Simulation summary

1. IGZO (P2/m), pair made of a gallium-on-zinc antisite defect and a nitrogen substitutional on oxygen, Ga and Zn ordered in rows, charge +1, spin 1/2, on the O site with 2 Ga and 2 Zn at a mean 2.03 Å, about Cs symmetry, nucleus: Ga with 4 O at 1.87 to 2.17 Å and 1 N at 1.96 Å, 1.96 Å from the atom with the most spin, mean of 2 alike: hybrid DFT (HSE06) (remark: the isotropic part lacks core polarization) ⁶⁹Ga principal hyperfine coupling constant (smallest in magnitude) -104 MHz, middle principal value of A(⁶⁹Ga) by magnitude -105 MHz, gallium-69 hyperfine parameter along the principal axis of strongest coupling -109 MHz
2. gallium nitride, pair made of a boron substitutional on gallium and a native nitrogen interstitial, charge +2, spin 1/2, about Cs symmetry, nucleus: Ga with 4 N at 1.93 to 1.95 Å, 4.98 Å from the atom with the most spin: hybrid DFT (HSE06) (remark: the isotropic part lacks core polarization) ⁶⁹Ga principal hyperfine coupling constant (smallest in magnitude) 6.22 MHz, middle principal value of A(⁶⁹Ga) by magnitude 6.23 MHz, gallium-69 hyperfine parameter along the principal axis of strongest coupling 8.01 MHz
3. β-gallium oxide, native gallium interstitial, charge +2, spin 1/2, about Cs symmetry, nucleus: Ga with 4 O at 1.82 to 2.13 Å and 1 Ga at 2.49 Å, part of the defect and with the most spin: hybrid DFT (HSE06) (remark: this charge is never the stable one; the isotropic part lacks core polarization) ⁶⁹Ga principal hyperfine coupling constant (smallest in magnitude) 2144 MHz, middle principal value of A(⁶⁹Ga) by magnitude 2147 MHz, gallium-69 hyperfine parameter along the principal axis of strongest coupling 2364 MHz